At the r2SCAN+SOC level, the (110) surface of B2 ScPt (Pm-3m) (11.5 Å film) (remark: doubtful: it includes the strain energy of another functional's geometry) shows a surface formation energy of 1.24 J/m^2. At the PET-MAD-S 1.6 (machine-learned potential) level, the (10-11) surface of Pt3Ag2 (P-3m1) (9.4 Å film) shows a surface formation energy of 1.54 J/m^2. According to DFT (LDA), a (10-10) slab of Ca<sub>2</sub>PbBr<sub>6</sub> (P-31m) (18.9 Å film) (remark: doubtful: it includes the strain energy of another functional's geometry) has a surface formation energy of 0.44 J/m^2. At the DFT (r2SCAN) level, a (110) slab of MoCo<sub>3</sub>Al<sub>2</sub> (P4/mmm) (9.7 Å film) (remark: doubtful: it includes the strain energy of another functional's geometry) shows a surface formation energy of 2.69 J/m^2.